Computed values

4H-SiC (space group P63mc), Sc on Si's site next to interstitial C, on the quasi-cubic site of Si, net spin 1 μB at charge 0 and 0 μB at charge -1, in a metastable form at charge -1 by HISS (remark: such barriers missed their lab check, and real ones can be far lower) -> classical capture barrier from the configuration-coordinate curves (electron capture at charge 0) 0.21 eV, Marcus capture barrier (electron capture at charge 0) 0.19 eV, Marcus capture barrier (hole capture at charge -1) 1.17 eV
bare α-quartz SiO2(0001) closed by siloxane bridges, etch step (*O)2SiF2 + HF(g) + NH3(g) → (*O)SiF3 + *OH + NH3(g) (HF breaking the Si-O back bond, with NH3 as the proton's relay; once the site has reacted with 2 HF), 1.44 nm² supercell by rev-vdW-DF2//r²SCAN+rVV10 (remark: not checked against measurements; a better way to the gas may need less) -> desorption energy of the gaseous product 0.80 eV